Calculated properties

r²SCAN gives GeIrMn2 (space group P4/mmm) a calculated band-gap energy of 0.00 eV.
the RPA on formation and cohesion (on r2SCAN's orbitals) predicts that tetragonal Heusler FeRh2Sb has a cohesive energy in the random-phase approximation of 4.87 eV/atom and a formation energy in the random phase approximation of -0.31 eV/atom.
r2SCAN+rVV10 predicts that Na3In3Sn5 (space group P-43m) has a magnetization M of 0.00 μB/atom.
r²SCAN gives CoF6Zn (space group Fm-3m) an E_f of -2.09 eV/atom.